Calculated properties

Compound	Symmetry	Case	Functional	Remark	Net moment [μB/atom]	experimental value
FeTaO4	I-4m2	-3.6% biaxial strain in the (001) plane, other dimensions held	r²SCAN+rVV10	-	0.00	-
CuCrO2	Cmcm	+3% strain along the [100] axis, no transverse cell relaxation	optPBE-vdW	-	0.00	-
MnCoPtNi	Pmmm	+1.5% biaxial strain in the (001) plane	r²SCAN+rVV10	-	1.73	-
MnCo2Pd	P4mm	at 9 GPa	AM05	-	1.78	-
CuAg3Br4Cl4	C2/m	-	HSE06+D3(BJ)	-	0.18	-
ZrNb2ReS8	P3m1	biaxially strained by -0.8% in the (0001) plane	LDA	-	0.00	-
OsGaCl6	R-3m	-	PBEsol	not the ground state	0.00	-
Cu2Sb-type MnAlGe	P4/nmm	at 20 GPa	PBEsol	-	0.57	MnAlGe (Cu2Sb type, P4/nmm) at ambient pressure: saturation moment per atom 0.567 μB (spontaneous moment)
RbIrF6	R-3m	in the unit cell of KIrF6	mTASK	-	0.25	-
La2CrMoO8	C2	uniaxial strain ε = +2% along [001]	HSE06	-	0.17	-
LiFeF4	Cmmm	uniaxial strain ε = -0.8% along [100]	LDA+U	-	0.00	-
MnPtNi4	Cmmm	+1.5% strain along the [100] axis, no transverse cell relaxation	r²SCAN+rVV10	-	1.18	-